## Li2SrSe2 [#164], (11-20) slab, thickness t = 12.9 Å
HSE12s results
EA: 1.79 eV